First-principles data

Crystal	Space group	System	Method	Remark	Result
low-density amorphous SiO2	-	reaction Si-O + HF → Si-F + H-O of one molecule with one Si-O bond, attack on the Si of an SiO4 unit at one 1.61 Å bond chosen for a low saddle point, leaving O shared by 2 Si with a bridging angle of 125°	r²SCAN+rVV10	this method missed its lab check on reaction energies; the glass is a bond-switching model	energy of the product minus that of the free molecule plus the empty glass -0.44 eV
N-terminated rock-salt TaN(111) / CsCl-type RuAl(110) junction	-	listed bottom to top, common cell with 12:8 surface unit cells, peak strain 2.2%, successive crystals' close-packed directions rotated 8°	PBEsol + Landauer transport	the same calculation in r2SCAN missed its lab check on sharp joins of pure metals; an idealized interface	resistance-area product 3.16 fΩ m²; average electron reflection probability R from the lower TaN side 84.4 %; mean interface reflection probability for electrons from the upper RuAl 80.9 %; Landauer G/A 0.2616 ×10¹⁵ S/m²
3C-SiC	F-43m	Mg at the Si position (Mg_Si), most favourable atomic arrangement for each defect charge	DFT-r2SCAN	not checked against measurements	relaxation volume of the defect with charge -2, electron chemical potential at the VBM 8.0 Å^3; relaxation volume in charge state -2 with the Fermi level at the conduction band minimum 8.9 Å^3; dE_f/dε_∥ ((001) biaxial strain, tension positive, charge state -2, E_F = E_VBM) -154 meV/%; linear coefficient of E_f(ε) for uniaxial stress in the [110] direction, ε > 0 in tension, charge state -2, ε_F at the VBM -82 meV/%
Ge-H oxidation in Ge(GeH3)2(SiH3)-H (SiGe model cluster) by CH3COOOH(aq)	-	one-step oxidation, [etchant] = 1 M, 3 extra explicit H2O	ωB97M-V/SMD//B3LYP-D4	this method missed its lab check; B3LYP-D4 and ωB97M-V disagree, so the saddle may be misplaced; probably too high, as this functional overestimates saddles with a long O-O bond; ωB97M-V's barriers for Ge and SiGe are far above those from measured etch rates	gas-phase electronic contribution to the activation free energy at 25 °C 94.0 kJ/mol; continuum solvation contribution to ΔG‡ at 25 °C -21.6 kJ/mol; ZPE contribution to ΔG‡ at 25 °C -3.6 kJ/mol; thermal enthalpy term ΔH‡_therm of the Gibbs energy of activation at 25 °C 2.8 kJ/mol; entropy term (-TΔS) of the free energy barrier at 25 °C 49.4 kJ/mol
rearranged form of fluorinated β-Ga2O3(010), with terminal F and bridging F, after replacing 2.2 O per nm² by 2 F each	-	A = 1.37 nm² per surface cell	r²SCAN+rVV10	a rebuilt layer, which a real surface needn't reach; from a provisional projection	average ICOHP of the F-Ga bonds for added F coordinated to 2 Ga -4.57 eV; ICOBI bond index of the F–Ga bonds, averaged over added F with Ga coordination number 2 0.39
ferroelectric orthorhombic HfO2	-	H interstitial (H_i), most favourable atomic arrangement for each defect charge	DD-r²SCAN	not checked against measurements	lowest principal value of the elastic dipole tensor for q = +1, E_F = E_VBM (positive = expansive) -2.1 eV; elastic dipole tensor, middle principal component, q = +1, E_F at VBM, positive if the defect expands the lattice 3.4 eV; highest elastic dipole principal value for the defect with charge +1, Fermi level at the top of the valence band (expansion positive) 5.3 eV
fragmentation of surface-bound Ni(PF3)4 into surface-bound Ni(PF3)3 and PF3 on NiSi(111) with Ni/Si termination and a pre-existing Si adlayer of 13.0 atoms nm⁻²	-	lateral cell area: 1.54 nm²	rev-vdW-DF2	this method puts whole depositions too far uphill; the search may have missed a lower arrangement of the layer	reaction energy at infinite separation of the adsorbed species -0.46 eV
O vacancy near the interface of HfO2 on SiO2 on Si(001)	-	2.1 Å into the amorphous SiO2 from interface 3, the second interface of SiO2 with HfO2, total charge 0, reaction: Si-Si + H2 → Si-H + H-Si	r²SCAN+rVV10	one path at one site in one model; not checked against measurements	barrier for the forward reaction 1.55 eV; reverse activation energy 3.35 eV; ΔE = E_final − E_initial -1.80 eV
Gd-doped tetragonal (P42/nmc) ZrO2 with Gd on 6.25% of cation sites and compensating vacancies on 1.56% of O sites	-	epitaxial constraint: polar phase (111), biaxial strain -2%, orientation of lowest energy for this phase, 1 SQS, Zr30Gd2O63	DFT-PBEsol	the same calculation in r2SCAN+rVV10 missed its lab check	mean static k value at fixed strain 37.9; clamped out-of-plane static dielectric constant, with the fourfold axis tilted about 55° from the normal 43.6; smallest principal value of ε_r^S (static) 22.2; intermediate principal clamped static permittivity ε^S 39.0; maximum principal value of the clamped static dielectric tensor (constant strain) 52.5
the reaction MoH2Cp2(g) + 5 N2H4(g) → Mo(s) + 10 HCN(g) + 11 H2(g)	-	-	ωB97M(2) with measured sublimation enthalpies	the same calculation in ωB97M-V missed its lab check	reaction enthalpy ΔH at T = 298 K 6.55 eV
clean (0001) facet of Ru	-	reaction Ru(EtCp)2 → C14H17Ru* + H* (by C-H scission; Ru(EtCp)2 = bis(ethylcyclopentadienyl)ruthenium) at a full inhibitor layer of trichloro(propyl)silane (bound by Si(nPr)Cl3 → SiC3H7Cl* + 2 Cl*; 1.3 per nm²), slab cell with a surface area of 1.57 nm²	r²SCAN+rVV10	not checked against measurements; the inhibitors move aside, over an unknown barrier	ΔE, separated reactants → adsorbed products -2.51 eV
Ag	Fm-3m	free-standing 1.85 nm thick (100) film, 9 atomic layers, 300 K, current along [001]	PBEsol + non-self-consistent spin-orbit coupling on rescaled r²SCAN geometries	not checked against measurements	ballistic conductance per unit width 19.2 G₀/nm; area-normalized ballistic conductance 0.816 ×10¹⁵ S/m²; (G_bal/A)/(G_bal/A)_bulk 0.938; σ/σ_bulk (same constant τ) 0.899
gas-phase dissociative ionization e⁻ + Ni(dmap)2 → Ni(dmap)⁺ + dmap + 2 e⁻	-	dmap: 1-dimethylamino-2-propoxo	PBE0-D3(BJ)//ωB97X-D3(BJ)	not checked against measurements	0 K thermochemical limit for the reaction 10.52 eV
monoclinic WAl4	Cm	-	rev-vdW-DF2	-	E_form -0.2 eV atom⁻¹
Cu(C2H3N3)2⁺ (aq)	-	linear, singlet, ligand bound by 2 ring N, protonated at ring N ×2; ligand, in any protonation state: 1,2,4-triazole	B3LYP-D4/C-PCM with no outer waters	-	Cu–N(ring) distance 1.894 Å
rhombohedral InGaZnO4 (R3m) with Ti substituting for 25% of the In (3.1×10²¹ dopants per cm³)	-	Ga/Zn layer-ordered crystal, periodic neutral dopants, pristine r2SCAN cell, no SOC	DFT-r2SCAN	not checked against measurements; one dopant per cell can't show mixed charge states; dopant states pin the Fermi level, so the carrier count is an estimate	free-electron density normalized to the dopant density (n/N_dop) 0.17
Cu(CO)⁺ + Cl dissociation pathway of isolated CuCl(CO)⁺	-	-	ωB97M-V//ωB97X-D3(BJ)	not checked against measurements	energy of dissociation at 0 K 1.49 eV
Heusler LiAg2In	Fm-3m	-	TASK	not checked against measurements	areal ballistic conductance for transport normal to the (001) plane 0.797 ×10¹⁵ S/m²; areal ballistic conductance for transport normal to the (110) plane 0.767 ×10¹⁵ S/m²; areal ballistic conductance for transport normal to the (111) plane 0.793 ×10¹⁵ S/m²; direction-averaged specific Sharvin conductance 0.784 ×10¹⁵ S/m²
amorphous In-Ga oxide (In:Ga = 3:1)	-	In atom (bonded to 6 O; 2.77 Å from the defect) at interstitial H (charge -1; as a hydroxyl; nearest metals In at 2.7 Å, In at 2.7 Å, In at 2.7 Å, In at 2.8 Å and In at 2.9 Å)	DFT-r2SCAN	not checked against measurements; a learned potential made the glass; it may ionize in a larger cell; metals trap two of the electrons, and in HSE06 such forms are almost never as stable as charge +1; without the cell's charged background, about 0.2 eV higher per unit of positive charge; with the core hole its sign may differ	initial-state contribution to the In 1s binding energy shift from the average over In atoms in the defect-free film -0.09 eV; ΔE_B(In 1s, initial state) with respect to the same site in the defect-free cell -0.07 eV
BaCeO3	Pnma	-	r²SCAN+rVV10 with PBEsol's Born charges and ε∞	-	static dielectric constant (at 0 K) 27
initially bare m-ZrO2(-111) after adsorption of 10.5 HBr/nm²	-	reaction HBr(g) → HBr(surface, split or whole), A = 1.33 nm² per surface cell	HSE06//r²SCAN+rVV10	not checked against measurements; a rebuilt layer, which a real surface needn't reach	mean ΔE_rxn from zero up to this coverage -0.75 eV; coverage-averaged reaction energy, 6.8 nm⁻² → this coverage -0.06 eV
aqueous [SiF4(H2O)2]	-	octahedral, singlet	B3LYP-D4/C-PCM with 12 explicit outer waters	-	average Si–F bond length 1.684 Å; average Si–OH₂ bond length 1.839 Å; total number of HBs donated to the outer solvating waters 4; number of H-bonds accepted from outer-shell waters 4
α-Al2O3	R-3c	C–vacancy defect pair (C_Al–V_O), charge 0, spin 1/2, about C1 symmetry, nucleus: Al with 6 O at 1.82 to 2.01 Å, 2.9 Å from the atom with the most spin	DFT-HSE06	this charge is never the stable one; the isotropic part lacks core polarization	²⁷Al isotropic hyperfine coupling constant 15.0 MHz; axial hyperfine coupling constant b of ²⁷Al with A∥ = a + 2b 1.65 MHz
bare RuAl(110)	-	intact adsorbed NH3, coverage 1.00 per nm²	r²SCAN on r²SCAN+rVV10 geometries	-	electron work function (EWF) with adsorbate 3.86 eV